Simulation summary

r2SCAN+rVV10 run on a-SiO₂ (4.1 OH/nm²), etch step (*O)3SiF + H2(g) → (*O)2SiHF + *OH (H2 breaking the Si-O back bond), reacting Si: initial d(Si-F) = 1.58 Å, d(Si-O) = 1.60, 1.61, 1.63 Å, 1.63 Å bond broken, 1.45 nm² supercell (remark: one patch of a glass that a learned potential made; one site of one small amorphous model; the reference surface relaxed to a lower form; the surface is metastable, as it has a lower form) finished: zero-point vibrational energy (ZPVE) correction to the barrier height from the adsorbed state = 0.08 eV, zero-point correction to the barrier measured from the separated reactants = 0.14 eV, zero-point vibrational energy (ZPVE) correction to the pre-reaction adsorption energy = 0.05 eV, ZPE correction to the reaction energy (separated reactants → product) = 0.22 eV
optB88-vdW//rev-vdW-DF2 run on decomposition of adsorbed Mo(CO)₂(NO) to adsorbed Mo(CO)(NO) and adsorbed CO on the Mo(110) surface (remark: the same calculation in rev-vdW-DF2 missed its lab check; the barrier may be far too high, as the path may not begin at the reactant's lowest pose) finished: forward activation barrier from the adsorbed reactant = 0.46 eV
r2SCAN+rVV10 + SOC run on platinum adatom on a free-standing trigonal-prismatic (2H) WSe₂ monolayer (remark: such values missed their lab check) finished: donor level (+1/0) above E_v = -0.86 eV, donor ionization energy (+1/0) = 2.27 eV, position of the +1/0 defect transition level relative to E_vac = -5.95 eV, acceptor ionization energy (0/−1) = 1.58 eV, acceptor level (0/−1) below E_c = -0.17 eV, position of the 0/-1 defect transition level relative to E_vac = -3.50 eV
harmonic transition-state theory on r2SCAN+rVV10//rev-vdW-DF2 run on the reaction CH3C(O)2CHC(CH3)O* → CH3C(CH)O* + CH3C(O)O* on Ni(111) (remark: the same calculation in rev-vdW-DF2 missed its lab check on barriers) finished: log10(k_f/s⁻¹) at 200 °C = 9.2, log10(k_f/s⁻¹) at 300 °C = 9.9, log10(k_f/s⁻¹) at 400 °C = 10.5, lg(k_rev/s⁻¹) at 300 °C, site-normalised, unit coverages = -0.2
optB88-vdW//rev-vdW-DF2 run on Ru(10-15) with adsorbed CCHC(C)O (remark: the same calculation in rev-vdW-DF2 missed its lab check) finished: ΔE_form with CH₄, H₂O and H₂ gases as the energy reference = 3.98 eV
ωB97M-V/SMD//B3LYP-D4 run on aqueous cleavage of the In-O bond of In(OH)2(H2O)-OSn(OH)3 (a cluster model of an oxide of In, Ga, Zn or Sn, such as IGZO or ITO) by HF with H3O⁺, 3 additional explicit water molecules, 1 M preassociated etchant, incoming ligand binds to the metal first (remark: this method missed its lab check; the metal has fewer neighbors than in many solids, so may react far more easily than its film; the metal may hold too few waters; ωB97M-V's barriers on metals are below measured ones; forms with a further bridge, which can be much lower, were left out) finished: contribution of the gas-phase electronic energy to Δ‡G at T = 25 °C = 81.6 kJ/mol, implicit-solvent correction to the activation free energy at 25 °C = -19.5 kJ/mol, zero-point energy contribution to the Gibbs free energy of activation at 25 °C = -7.5 kJ/mol, thermal enthalpy contribution to ΔG‡ at 25 °C = -2.6 kJ/mol, activation entropy term −TΔS‡ at 25 °C = 4.9 kJ/mol
scalar-relativistic r2SCAN run on pair of neutral Cu and Mo atoms in vacuum, spin-polarized (unrestricted), lowest state found finished: ⟨S**2⟩ at r = 0.7 Å = 3.77, ⟨S**2⟩ at r = 0.8 Å = 3.77, ⟨S**2⟩ at r = 0.9 Å = 3.77, ⟨S**2⟩ at r = 1 Å = 3.77, ⟨S**2⟩ at r = 1.1 Å = 3.77, ⟨S**2⟩ at r = 1.2 Å = 3.77
GGA-PBEsol run on La₂Ni₅C₃ (space group P4/mbm), cell and coordinates from the r²SCAN meta-GGA finished: product of bulk resistivity and electron mean free path for current along a, with constant mean free path = 68.9 ×10⁻¹⁶ Ω m², product of bulk resistivity and electron mean free path for current along c, with constant mean free path = 72.5 ×10⁻¹⁶ Ω m², resistivity times electron mean free path (same λ for all states, from the directional mean of the conductivity) = 70.1 ×10⁻¹⁶ Ω m²